According to r2SCAN meta-GGA, a neutral tellurium antisite on the tin site (TeSn) (next to 5 S and 1 Te) in Sn2Pt2S7Te (Cm, no. 8) (vs. pure elements, 24 atoms/cell) has a defect formation energy of 2.02 eV.
At the HSE03 level, chlorine at the sulfur position (ClS) (site 2 of 3) in TiMn2S6 (P-3m1, no. 164) (1 of 24 replaced) shows a net spin moment of the cell of 25 μB and a largest spin moment on one atom of 3.658 μB.
According to BEEF-vdW, NiC2N2SeS (Cm) has a volume of 18.3 Å³ per atom.
According to r2SCAN meta-GGA, the (110) surface of TaRu5Si4 (P4/mmm, no. 123) (4.1 Å slab) has a work function of 4.74 eV.